PBEsol run on hydroxylated monoclinic HfO2(-111) with terminal and bridging OH densities of 2.3 and 2.3 nm⁻² respectively, band of the rock of CH3 bonded to N (the highest in wavenumber of 3 such; one mode per cell) at the reacting site after the step O-H* + SiMe2(NMe2)2 → O-SiMe2(NMe2)* + HNMe2, 1.3 nm² per periodic cell (remark: not checked against measurements; the product may have lower forms) finished: integrated IR absorption intensity per cell, polarised along the surface normal = 3.1 km/mol
r²SCAN+rVV10 run on freestanding (110)-oriented film of rocksalt MgO (Fm-3m, 10 cation layers thick), relaxed in-plane lattice parameters, as-cut surface areas, clean surfaces (remark: not checked against measurements; the k-mesh can miss a band edge) finished: energy from the valence band maximum to the vacuum level (average of both surfaces) = 5.11 eV, mean electron affinity of the two faces = 2.01 eV, calculated energy band gap (counting any surface states) = 3.10 eV
r²SCAN-D4//ωB97X-D3(BJ) run on e + ZrF4(THF) → ZrF3(THF) + F⁻ (dissociative attachment, gas phase), thf: tetrahydrofuran (remark: not checked against measurements) finished: thermochemical threshold at 0 K = 3.46 eV
LAK on r²SCAN geometries run on amorphous In-Zn oxide (In:Zn = 1:1), H atom (of a hydroxyl; nearest O at 1.065 and 1.36 Å; its O has In at 2.15 Å (which has 6 O), In at 2.24 Å (5 O), In at 2.36 Å (6 O)) at interstitial H (charge +1; as a hydroxyl; nearest metals In at 2.6 Å, In at 2.6 Å, In at 2.7 Å, In at 2.8 Å and In at 2.8 Å) (remark: such values missed their lab check, which had only other elements; a learned potential made the glass; includes a lasting rearrangement of the glass) finished: C_Q (e²qQ/h) of ²H = 0.081 MHz, EFG tensor asymmetry = 0.03
harmonic transition-state theory on optB88-vdW//rev-vdW-DF2 run on the reaction Ru(PF2)(PF3)* → Ru(PF3)* + PF2* on Ru(0001) (remark: the same calculation in rev-vdW-DF2 missed its lab check on barriers; a bond is so stretched that an adsorbate may be little more than its pieces; a ligand is bound by another atom than usual) finished: log₁₀(k_−1/s⁻¹), reverse step, per site with θ = 1 for each reacting adsorbate, T = 300 °C = 5.7
r²SCAN+rVV10 run on Ag_4 cluster on the clean AlN(10-10) surface, lowest-energy structure found, unreacted with the surface (remark: this method missed its lab check) finished: per-atom dissociation energy of the supported cluster into isolated adatoms = 0.69 eV, adatom detachment energy (one atom, final state an isolated adatom) = 1.00 eV, energy per atom relative to the bulk metal = 0.80 eV, Eb = (E_slab + n E_atom − E_cluster/slab)/n = 2.37 eV, fragmentation energy, N → 2 + 2 atoms, both fragments adsorbed = 0.40 eV
RPBE at r²SCAN's lattice run on alpha-Al2O3 (R-3c), C on O's site next to La on Al's site, charge 0, C1 symmetry, local vibrational mode: the highest of 2 (remark: its lab check passed, but had no case like this) finished: harmonic frequency = 988 cm-1
rev-vdW-DF2//r²SCAN+rVV10 run on methylated a-SiO2 (SiOCH model) with 2.8 Si-CH3 and 1.4 OH per nm², H2 adsorbed on a full inhibitor layer of acetic acid (bound by AcOH + OH* → C2H3O2* + H2O; 0.7 per nm²), in-plane cell area 1.45 nm² (remark: r2SCAN+rVV10 missed its lab check on layers' densities and losses; one patch of a glass that a learned potential made; the slab may have a lower form) finished: molecular adsorption energy, E(surface + molecule) − E(surface) − E(molecule) = -0.08 eV
r²SCAN+rVV10 run on bare Nb(110) surface, reaction SiMe3(NMe2) → SiMe3* + NMe2* (dissociative adsorption), in-plane supercell area 1.23 nm² (remark: not checked against measurements) finished: adsorption energy before reaction (negative if bound) = -1.15 eV, reaction energy relative to the separated reactants = -2.08 eV
transition-state theory on r²SCAN+rVV10 run on bare Mo(110), trichloro(cyclopentadienyl)hafnium adsorbed, 1.12 nm² cell (remark: the adsorbed molecule has a nearly broken bond) finished: kB T² d ln k_des/dT for molecular desorption at 250 °C = 3.16 eV, lg(A/s⁻¹) for desorption of the undissociated molecule, T = 250 °C = 18.5, log10 of the molecular desorption rate constant in s⁻¹ at 150 °C = -19.1, log10 of the molecular desorption rate constant in s⁻¹ at 250 °C = -11.9, log10 of the molecular desorption rate constant in s⁻¹ at 350 °C = -7.1, log10 of the molecular desorption rate constant in s⁻¹ at 450 °C = -3.6
r²SCAN+rVV10 run on organosilicate glass (SiCOH) with 25% of its bridges as Si-CH2-Si (Si32C16O48H32 model), one Cl2 molecule, at the limiting constriction of one cell, ringed by 8 Si, 1 C and 7 O atoms, centre 1.45 Å from the nearest atom of the unperturbed matrix, nearest contact Cl–H at 2.40 Å, in the transition state (remark: the glass is a bond-switching model; for the intact gas, which may also react with the glass) finished: highest harmonic frequency of the guest (host atoms fixed) = 550 cm-1, 2nd highest harmonic frequency of the guest (host atoms fixed) = 180 cm-1, guest harm. vib. freq. (3rd highest, glass fixed) = 170 cm-1, 4th highest harmonic frequency of the guest (host atoms fixed) = 160 cm-1, 5th highest harmonic frequency of the guest (host atoms fixed) = 120 cm-1
PBE0-D3(BJ) on r²SCAN+rVV10 geometries run on Si22C22O33H66 supercell representing low-k OSG (SiCOH) with one terminal methyl per Si, reaction Si-O + HF → Si-F + H-O of one molecule with one Si-O bond, one bond chosen as representative, 1.63 Å long, coordination 3 O + 1 C at the attacked Si and 2 Si at the leaving O, angle at that O 148° (remark: the same calculation in r2SCAN+rVV10 missed its lab check on reaction energies; the glass is a bond-switching model) finished: reaction energy ΔE referenced to the isolated molecule and the bare glass, negative if favorable = -0.21 eV